Calculated properties

Formula  Case  Method  Remark  Result
amorphous Zr89Ti11 oxide  -  r²SCAN+rVV10  a learned potential made the glass; this method failed its lab check; its conductivities tend to be low  harmonic (Allen-Feldman) thermal conductivity at 100 K 0.501 W/(m·K); harmonic (Allen-Feldman) thermal conductivity at 150 K 0.725 W/(m·K); harmonic (Allen-Feldman) thermal conductivity at 200 K 0.885 W/(m·K); harmonic (Allen-Feldman) thermal conductivity at 250 K 0.997 W/(m·K); harmonic (Allen-Feldman) thermal conductivity at 400 K 1.17 W/(m·K); harmonic (Allen-Feldman) thermal conductivity at 500 K 1.22 W/(m·K)
non-crystalline O₆₀Y₄₀  carbon incorporated on the oxygen site (C_{O}), mean over sites  hybrid DFT (HSE06)  this method missed its lab check; a learned potential made the glass; only 1 of 6 sites gave a value  ε_vert(0→-1) − E_VBM 4.81 eV; E_CBM − ε_vert(0→-1) 0.60 eV
non-crystalline (HfO₂)₀.₆₃₄(Al₂O₃)₀.₂₂(SiO₂)₀.₁₄₆  -  DFT (r2SCAN)  a learned potential made the glass  ε(0) 12.921
non-crystalline (ZrO₂)₀.₉₁₉(Ta₂O₅)₀.₀₄₉(La₂O₃)₀.₀₃₂  -  r²SCAN+rVV10  a learned potential made the glass; this method failed its lab check; its conductivities tend to be low  harmonic (Allen-Feldman) thermal conductivity at 100 K 0.455 W/(m·K); harmonic (Allen-Feldman) thermal conductivity at 150 K 0.651 W/(m·K); harmonic (Allen-Feldman) thermal conductivity at 200 K 0.791 W/(m·K); harmonic (Allen-Feldman) thermal conductivity at 250 K 0.889 W/(m·K); harmonic (Allen-Feldman) thermal conductivity at 400 K 1.04 W/(m·K); harmonic (Allen-Feldman) thermal conductivity at 500 K 1.09 W/(m·K)